First-principles data

- rutile tin(IV) oxide, point defect Hg_{Sn}, charge +1, spin 1/2, about C2h symmetry, nucleus: O with 2 Sn at 2.03 to 2.04 Å and 1 Hg at 2.21 Å, with the most spin, mean of 2 alike: r2SCAN on HSE06 geometries (remark: in a test radical the isotropic part was over 25% off the all-electron value) isotropic ¹⁷O hyperfine coupling a -69.0 MHz, axial ¹⁷O hyperfine coupling b (A∥ = a + 2b) -46.1 MHz
- rock-salt magnesium monoxide, (V_{Mg} + F_{O}) complex, charge +1, spin 1, about Cs symmetry, nucleus: O with 5 Mg at 2.13 to 2.24 Å, 2.96 Å from the atom with the most spin: HSE06 (remark: HSE06, which gave the structure, may spread the hole too far) isotropic ¹⁷O hyperfine coupling a -22.4 MHz, axial ¹⁷O hyperfine coupling b (A∥ = a + 2b) -54.8 MHz, quadrupole coupling eQVzz/h of ¹⁷O -13.8 MHz, field-gradient asymmetry η 0.05, net spin on the atom (in its Voronoi cell) 0.740 electrons, net s spin on the atom (in its PAW sphere) 0.011 electrons
- corundum (aluminum(III) oxide), point defect Pt_{Al}, charge -2, spin 1/2, about C1 symmetry, nucleus: O with 3 Al at 1.81 to 1.84 Å and 1 Pt at 2.01 Å, 2.01 Å from the atom with the most spin: PBEsol on HSE06 geometries (remark: this charge is never the stable one) isotropic ¹⁷O hyperfine coupling a -4.21 MHz, axial ¹⁷O hyperfine coupling b (A∥ = a + 2b) -8.10 MHz, quadrupole coupling eQVzz/h of ¹⁷O 1.87 MHz, net spin on the atom (in its Voronoi cell) 0.055 electrons
- alpha-quartz SiO2 (P3221), Mg on Si's site next to S on O's site, charge -1, spin 1/2, about C1 symmetry, nucleus: O with 2 Si at 1.61 Å, 3.08 Å from the atom with the most spin: DD-PBE0 on HSE06 geometries isotropic ¹⁷O hyperfine coupling a -2.76 MHz, axial ¹⁷O hyperfine coupling b (A∥ = a + 2b) -1.55 MHz, quadrupole coupling eQVzz/h of ¹⁷O -5.23 MHz, net spin on the atom (in its Voronoi cell) 0.009 electrons